| Crystal | System | Method | Remark | Infrared intensity (per cell, field normal to the surface) [km/mol] |
|---|---|---|---|---|
| α-cristobalite SiO2(101) with 4.9 NH2 per nm² | band of the Si-N stretch of NH bonded to Hf and Si (one mode per cell) at the reacting site after the step N-H* + Hf(NEtMe)4 → N-Hf(NEtMe)3* + HNEtMe, 1.6 nm² cell | PBEsol | not checked against measurements; one of several forms of this termination; the product may have lower forms | 130 |